Calculated properties

La3AuZn2 [No. 123]
functional: r²SCAN+SOC
calculated bandgap energy: 0.0 eV

AuCu5, film with its surfaces parallel to the (10-10) planes, film thickness ca. 12 Å, Miller–Bravais indices {11-20} in the hexagonal parent, Ag substitution at the outermost Cu positions
functional: r2SCAN
density of states N(E) averaged over approximately E_F ± 0.2 eV: 0.247 states/eV per atom

ordered ScIn0.5Ga2Al0.5As4 [No. 6]
functional: PBEsol
E_form: -0.4 eV per atom

Rb2ZnAsH [No. 11], substitutional Ga impurity at the Zn site, substituted fraction x = 1/6
functional: MS-PBEl
calculated widest band gap in the vicinity of the Fermi level: 0.763 eV
calculated highest occupied to lowest unoccupied eigenvalue gap: 0.763 eV